Calculated properties

At the DFT-r2SCAN level, tetragonal HLiO (space group I-42d) shows an enthalpy of formation of -1.57 eV atom⁻¹. In experiments on HLiO (P4/nmm), the formation enthalpy is -115.84 kcal/mol (298.15 K).
According to DFT-r2SCAN, gamma-O2Te has a ρ_calc of 5.57 g/cm3, a signed distance to the hull of all other phases (positive above) of -64 meV atom⁻¹ and an atomization energy per atom of 3.71 eV atom⁻¹. When O2Te (P41212) is measured, the cohesive energy is 3.57 eV per atom (heats of formation). When O2Te (α (paratellurite), P41212) is measured, the density is 6 g/cm³ (single crystal).
At the HSE06+D3 level, Sn2SeS (space group Pmn21) shows a computed band gap Eg of 0.82 eV.
According to DFT-r2SCAN, Ta3MoC4 (space group P3m1) has a mean atomic volume of 11.2 A^3/atom.
At the DFT-r2SCAN level, tetragonal C5Nb4Sc (space group I4/m) shows a mean atomic volume of 11.4 A^3/atom.
According to DFT-PBEsol, cubic BaNbO3 has a 300 K nanowire resistivity for a square cross section 8 nm on a side of 18.6 μΩ·cm.
According to DFT-HSE06, orthorhombic Ba2Sn (space group Pnma) has an enthalpy of formation of -0.71 eV atom⁻¹.
According to r²SCAN+rVV10 with independent particles and r²SCAN+rVV10's gap, where absorption reaches 1 per μm, orthorhombic CdInLuSe3 (space group Cmcm) (remark: by direct transitions alone, 0.18 eV above the indirect gap) has an absorption onset (α = 1 μm⁻¹) of 1.83 eV.
According to DFT-r2SCAN, monoclinic NaO2Sb (space group C2/m) has a ρ_calc of 4.69 g/cm3 and a signed distance to the hull of all other phases (positive above) of 83 meV atom⁻¹.
At the DFT-PBEsol level, hexagonal Be5Pd2Y (space group P-6m2) shows a magnetization M of 0.00 μ_B/atom.
According to DFT-HSE06, monoclinic O4Y2 (space group C2/m) has an ε_inf of 3.63, a minimum optical phonon frequency at q = 0 of 141 cm⁻¹ and a highest phonon frequency at Γ with the non-analytical term correction of 989 cm⁻¹.
At the r²SCAN+rVV10 level, orthorhombic La2PbS4 (space group P222_1) shows a ρ_calc of 6.03 g/cm3, a signed distance to the hull of all other phases (positive above) of 2 meV atom⁻¹ and an atomization energy per atom of 5.41 eV atom⁻¹.